DFT results

a (001) superlattice of rutile TiO2 and SiO2 (5 and 1 cation planes in turn, stress-free, space group C2/m, the ideal rutile cell's axes a ≤ b) was studied in DFT (LDA) (remark: not checked against measurements), where its lattice constant a equals 4.487 Å, its lattice constant b equals 4.487 Å, its lattice constant c equals 2.887 Å, its volume per formula unit equals 29.07 Å³ and its largest deviation of a cell angle from 90° equals 0.1 degrees.
Within PBEsol on r2SCAN+rVV10 geometries, Ruddlesden-Popper-type Ca₃Hf₂O₇ (fully relaxed, space group Cmc2_1, axes of the ideal Ruddlesden-Popper cell with a ≤ b) (remark: not checked against measurements) is found to have a mean Born effective charge of O along a of -2.60 e, a mean Born effective charge of O along b of -2.60 e and a mean Born effective charge of O along c of -2.52 e.
isolated Ga atom on suspended pristine graphene was studied in r2SCAN+rVV10 (remark: this method missed its lab check; may not be converged), where its binding energy (at its deepest site, against the free atom, positive if bound) equals 0.98 eV, its energy relative to the free atom (at the transition state for passing through) equals 8.91 eV, its energy relative to bulk Ga (at its deepest site) equals 2.05 eV and its energy relative to bulk Ga (at the transition state for passing through) equals 11.94 eV.
Within ωB97M-V/SMD//B3LYP-D4, the aqueous cleavage of the Si-H bond of Si(AsH2)(SiH3)(OH)-H (a cluster model of silicon with arsenic) by F⁻ (associative attack at 1 molar etchant, with 3 more water molecules included explicitly) (remark: this method missed its lab check) is found to have a Gibbs energy of the reactant complex relative to the separated reactants (25 °C) of 21.0 kJ/mol, a Gibbs energy of the first transition state relative to the separated reactants (Si-F forms, 25 °C) of 40.9 kJ/mol, a Gibbs energy of the first intermediate relative to the separated reactants (adduct, 25 °C) of 24.3 kJ/mol, a Gibbs energy of the second transition state relative to the separated reactants (Si-H breaks, 25 °C) of 85.6 kJ/mol, a Gibbs energy of the second intermediate relative to the separated reactants (with the bond broken and a new group on the center, 25 °C) of 65.1 kJ/mol and a Gibbs energy of the product complex relative to the separated reactants (25 °C) of -43.6 kJ/mol.
an extra Bi atom in organosilicate glass (SiCOH) with two methyl groups to three Si (charge 0, mean over cells' lowest sites) was studied in DFT (r2SCAN) (remark: the glass is a bond-switching model), where its Bader charge of Bi equals 0.31 e and its net spin moment equals 2 μB.
Within HSE06 on r2SCAN geometries, an O atom (bonded to 2 In and 1 Zn at 2.02 to 2.14 Å) in amorphous mixed oxide of indium, gallium and zinc in the atomic proportions 4:2:3 (undefected host, quenched structure no. 2) (remark: such values missed their lab check; a learned potential made the glass) is found to have a quadrupole coupling C_Q of ¹⁷O of 3.29 MHz.
Within rev-vdW-DF2, a single Al atom adsorbed on clean GaN(101̄0) (before reaction with the surface) (remark: the same calculation in r2SCAN+rVV10 missed its lab check) is found to have a binding energy against the free atom (positive if bound) of 2.90 eV.
Within r2SCAN+rVV10//rev-vdW-DF2, N₂H₄(ads) on Ni(111) (remark: the same calculation in rev-vdW-DF2 missed its lab check) is found to have an adsorption energy (negative if bound) of -1.46 eV and a formation energy (against NH3(g) and H2(g)) of 0.58 eV.